First-principles data

| Crystal | Symmetry | System | Theory | Remark | Energy barrier [eV] |
|---|---|---|---|---|---|
| ruthenium metal | P6<sub>3</sub>/mmc | impurity-diffusion jump of one indium atom into a neighboring ruthenium vacancy, d = 2.7 Å, Δ(x, y, z) = (1, 1, 0) in fractional coordinates | RPBE | not checked against measurements | 0.86 |